orthorhombic BeSiN2
functional: r²SCAN
average linear TEC at T = 200 K: 1.8 ppm/°C
average linear TEC at room temperature: 3.5 ppm/°C
average linear TEC at T = 400 K: 4.8 ppm/°C
average linear TEC at T = 500 K: 5.5 ppm/°C
average linear TEC at T = 700 K: 6.4 ppm/°C
average linear TEC at T = 1000 K: 6.9 ppm/°C

Mn5SiB2 in I4/mcm
functional: r²SCAN
average linear TEC at T = 100 K: 4.3 ppm/°C
average linear TEC at T = 200 K: 8.8 ppm/°C
average linear TEC at room temperature: 10.9 ppm/°C
average linear TEC at T = 400 K: 11.8 ppm/°C
average linear TEC at T = 500 K: 12.3 ppm/°C
average linear TEC at T = 700 K: 12.9 ppm/°C

YGe3 in Cmcm
functional: r²SCAN
average linear TEC at T = 100 K: 13.7 ppm/°C
average linear TEC at T = 200 K: 16.5 ppm/°C
average linear TEC at room temperature: 17.2 ppm/°C
average linear TEC at T = 400 K: 17.5 ppm/°C
average linear TEC at T = 500 K: 17.7 ppm/°C

tellurobismuthite (Bi2Te3)
functional: r2SCAN+rVV10
average linear TEC at T = 1000 K: 13.5 ppm/°C

Ca5Si3 in I4/mcm
functional: r²SCAN
average linear TEC at T = 1000 K: 14.5 ppm/°C

Heusler GaMnRu2 in Fm-3m
functional: r²SCAN
average linear TEC at T = 100 K: 5.2 ppm/°C
average linear TEC at T = 200 K: 8.2 ppm/°C
average linear TEC at room temperature: 9.1 ppm/°C
average linear TEC at T = 400 K: 9.5 ppm/°C
average linear TEC at T = 500 K: 9.7 ppm/°C
average linear TEC at T = 700 K: 10.0 ppm/°C

WMn3O6 in R-3
functional: r2SCAN+U
average linear TEC at T = 1000 K: 13.2 ppm/°C

wurtzite BeO in P63mc
functional: r²SCAN
average linear TEC at T = 100 K: 0.2 ppm/°C
average linear TEC at T = 200 K: 2.3 ppm/°C
average linear TEC at room temperature: 4.8 ppm/°C
average linear TEC at T = 400 K: 6.5 ppm/°C
average linear TEC at T = 500 K: 7.6 ppm/°C
average linear TEC at T = 700 K: 8.7 ppm/°C
experiment: linear thermal expansion coefficient = 9 10⁻⁶/K (wurtzite, ceramic)

Zr7Ba2O16 in R-3
functional: r²SCAN
average linear TEC at T = 1000 K: 9.0 ppm/°C
average linear TEC at T = 1300 K: 9.1 ppm/°C

Ti3SiC2 in P63/mmc
functional: r²SCAN
average linear TEC at T = 100 K: 2.7 ppm/°C
average linear TEC at T = 200 K: 5.6 ppm/°C
average linear TEC at room temperature: 7.1 ppm/°C
average linear TEC at T = 400 K: 7.9 ppm/°C
average linear TEC at T = 500 K: 8.3 ppm/°C
average linear TEC at T = 700 K: 8.7 ppm/°C
experiment: linear thermal expansion coefficient = 9.1 10⁻⁶/K (298 K)

CdI2-type HfS2
functional: r2SCAN+rVV10
average linear TEC at T = 100 K: 8.4 ppm/°C
average linear TEC at T = 200 K: 11.2 ppm/°C
average linear TEC at room temperature: 12.1 ppm/°C
average linear TEC at T = 400 K: 12.5 ppm/°C
average linear TEC at T = 500 K: 12.7 ppm/°C
average linear TEC at T = 700 K: 12.8 ppm/°C

AlCuTeSe in Cc
functional: r²SCAN
average linear TEC at T = 1300 K: 10.7 ppm/°C

beta-MoSi2 in P6222
functional: r²SCAN
average linear TEC at T = 100 K: 2.7 ppm/°C
average linear TEC at T = 200 K: 5.9 ppm/°C
average linear TEC at room temperature: 7.2 ppm/°C
average linear TEC at T = 400 K: 7.7 ppm/°C
average linear TEC at T = 500 K: 8.0 ppm/°C
average linear TEC at T = 700 K: 8.2 ppm/°C
experiment: MoSi2 (I4/mmm): linear thermal expansion coefficient = 8.4 10⁻⁶/K (293 to 1343 K)

Mn2YO5 in Pbam
functional: r2SCAN+U
average linear TEC at T = 200 K: 5.4 ppm/°C
average linear TEC at room temperature: 7.0 ppm/°C
average linear TEC at T = 400 K: 7.8 ppm/°C
average linear TEC at T = 500 K: 8.3 ppm/°C
average linear TEC at T = 700 K: 8.8 ppm/°C
average linear TEC at T = 1000 K: 9.0 ppm/°C

Al6C3N2 in R-3m
functional: r²SCAN
average linear TEC at T = 200 K: 3.0 ppm/°C
average linear TEC at room temperature: 4.7 ppm/°C
average linear TEC at T = 400 K: 5.6 ppm/°C
average linear TEC at T = 500 K: 6.2 ppm/°C
average linear TEC at T = 700 K: 6.8 ppm/°C
average linear TEC at T = 1000 K: 7.1 ppm/°C

Ru4SrSb12 in Im-3
functional: r²SCAN
average linear TEC at T = 100 K: 6.4 ppm/°C
average linear TEC at T = 200 K: 8.6 ppm/°C
average linear TEC at room temperature: 9.1 ppm/°C
average linear TEC at T = 400 K: 9.4 ppm/°C
average linear TEC at T = 500 K: 9.5 ppm/°C
average linear TEC at T = 700 K: 9.7 ppm/°C

Hf2ON2 in I4/mmm
functional: r²SCAN
average linear TEC at T = 100 K: -0.6 ppm/°C
average linear TEC at T = 200 K: 0.1 ppm/°C
average linear TEC at room temperature: 0.9 ppm/°C
average linear TEC at T = 400 K: 1.4 ppm/°C
average linear TEC at T = 500 K: 1.7 ppm/°C
average linear TEC at T = 700 K: 2.1 ppm/°C

gamma-Nb4N3
functional: r²SCAN
average linear TEC at T = 1000 K: 8.5 ppm/°C
average linear TEC at T = 1300 K: 8.6 ppm/°C

GaSr2SbO6 in I4/m
functional: r²SCAN
average linear TEC at T = 100 K: 4.9 ppm/°C
average linear TEC at T = 200 K: 8.1 ppm/°C
average linear TEC at room temperature: 9.7 ppm/°C
average linear TEC at T = 400 K: 10.5 ppm/°C
average linear TEC at T = 500 K: 11.0 ppm/°C
average linear TEC at T = 700 K: 11.4 ppm/°C

Zr5Al3C in P63/mcm
functional: r²SCAN
average linear TEC at T = 200 K: 6.0 ppm/°C
average linear TEC at room temperature: 6.8 ppm/°C
average linear TEC at T = 400 K: 7.2 ppm/°C
average linear TEC at T = 500 K: 7.4 ppm/°C
average linear TEC at T = 700 K: 7.6 ppm/°C
average linear TEC at T = 1000 K: 7.8 ppm/°C

Zn4Se3S in P-43m
functional: r²SCAN
average linear TEC at T = 100 K: 3.8 ppm/°C
average linear TEC at T = 200 K: 7.0 ppm/°C
average linear TEC at room temperature: 7.9 ppm/°C
average linear TEC at T = 400 K: 8.3 ppm/°C
average linear TEC at T = 500 K: 8.4 ppm/°C
average linear TEC at T = 700 K: 8.6 ppm/°C

15R-ZnS in R3m
functional: r²SCAN
average linear TEC at T = 100 K: 2.3 ppm/°C
average linear TEC at T = 200 K: 5.9 ppm/°C
average linear TEC at room temperature: 7.2 ppm/°C
average linear TEC at T = 400 K: 7.7 ppm/°C
average linear TEC at T = 500 K: 7.9 ppm/°C
average linear TEC at T = 700 K: 8.2 ppm/°C
experiment: ZnS (F-43m): linear thermal expansion coefficient = 7 10⁻⁶/K (m-ZnS grade)

Mg31ZnO32 in Pm-3m
functional: r²SCAN
average linear TEC at T = 1000 K: 13.9 ppm/°C
average linear TEC at T = 1300 K: 14.0 ppm/°C

CuTi5Sb2 in I4/mcm
functional: r²SCAN
average linear TEC at T = 1000 K: 12.5 ppm/°C
average linear TEC at T = 1300 K: 12.6 ppm/°C

Nb3CoS6 in P6322
functional: r²SCAN
average linear TEC at T = 100 K: 4.8 ppm/°C
average linear TEC at T = 200 K: 8.1 ppm/°C
average linear TEC at room temperature: 9.3 ppm/°C
average linear TEC at T = 400 K: 9.8 ppm/°C
average linear TEC at T = 500 K: 10.0 ppm/°C
average linear TEC at T = 700 K: 10.2 ppm/°C

rhombohedral TiBaO3
functional: r²SCAN
average linear TEC at T = 1000 K: 10.5 ppm/°C
average linear TEC at T = 1300 K: 10.5 ppm/°C

SnGe7Te8 in R3m
functional: r2SCAN+rVV10
average linear TEC at T = 1000 K: 13.9 ppm/°C

MnB4 in Pnnm
functional: r²SCAN
average linear TEC at T = 200 K: 3.0 ppm/°C
average linear TEC at room temperature: 5.0 ppm/°C
average linear TEC at T = 400 K: 6.3 ppm/°C
average linear TEC at T = 500 K: 7.1 ppm/°C
average linear TEC at T = 700 K: 7.9 ppm/°C
average linear TEC at T = 1000 K: 8.4 ppm/°C

AlCr2C in R3m
functional: r²SCAN
average linear TEC at T = 1000 K: 11.9 ppm/°C
average linear TEC at T = 1300 K: 12.1 ppm/°C

full-Heusler SnHfNi2 in Fm-3m
functional: r²SCAN
average linear TEC at T = 100 K: 10.5 ppm/°C
average linear TEC at T = 200 K: 12.9 ppm/°C
average linear TEC at room temperature: 13.4 ppm/°C
average linear TEC at T = 400 K: 13.6 ppm/°C
average linear TEC at T = 500 K: 13.8 ppm/°C
average linear TEC at T = 700 K: 13.9 ppm/°C

cadmoindite (In2CdS4)
functional: r²SCAN
average linear TEC at T = 100 K: 4.5 ppm/°C
average linear TEC at T = 200 K: 7.6 ppm/°C
average linear TEC at room temperature: 8.5 ppm/°C
average linear TEC at T = 400 K: 8.9 ppm/°C
average linear TEC at T = 500 K: 9.1 ppm/°C
average linear TEC at T = 700 K: 9.3 ppm/°C
experiment: linear thermal expansion coefficient = 8.4 10⁻⁶/K (spinel, 298 K)

BaSrTa2O7 in Immm
functional: r²SCAN
average linear TEC at T = 1000 K: 10.5 ppm/°C